Computed values

Task: estimate the HSE06 result for Ti3TeCl7 in P3m1.
Answer: calculated layer band gap 2.34 eV